Computed values

MoHf4W3Si8 in Pm, at the lattice parameters of W3Ti4MoSi8; PBEsol; mean density of states in a window of roughly ±0.4 eV centred on EF 0.502 states/eV per atom
Nb2AsP in Imm2, biaxial ε∥ = -1.5%, (001) plane; PBEsol; lattice parameter a 3.304 Å; b-axis length 3.352 Å; lattice parameter c 11.63 Å; mass density 7.524 g/cc; average nearest-neighbor distance ⟨dNN⟩ 2.527 Å; minimum first-shell distance around P 2.507 Å
GaIn2AsSb2 in P3m1; r2SCAN+D3(BJ); ΔEf -0.25 eV/atom
hexagonal trilithium phosphide in P6_3/mmc, biaxial ε∥ = +1%, (0001) plane; r²SCAN; ΔE vs. the undeformed cell 1.110 meV per atom; average in-plane stress (σxx + σyy)/2 (tensile > 0) 1.187 GPa
CrMoSr2O6 in P4/mmm; PBEsol+U (remark: not the ground state); mean density of states in a window of roughly ±0.2 eV centred on EF 0.211 states/eV per atom; spin polarisation of the electronic states near the Fermi level 78.62 %; largest atomic spin magnetic moment 2.775 μB
coesite (SiO2) in C2/c, -4.5% biaxial strain in the (001) plane, other dimensions held; MACE-MPA-0 (machine-learned potential); lowest zone-center optical phonon frequency (negative if imaginary) 83.01 1/cm
InGaAl2S6 in Cm; vdW-DF-cx (remark: doubtful); directionally averaged hole effective mass (harmonic mean) 1.027 m_0
CuLiBr2 in Pmn2_1; PBEsol; εs 5.8